DFT results

With ωB97M-V without VV10//ωB97X-D3(BJ), we obtain for gaseous ScCl (name: scandium monochloride) (remark: a ground state's spin is unsure; spin-contaminated) a dipole moment of 3.58 D.

With ωB97M-V without VV10//ωB97X-D3(BJ), we obtain for gaseous ZrF2(OH)2 (name: difluorodihydroxozirconium) (remark: not checked against measurements) a mean static electronic polarizability of 6.75 Å³.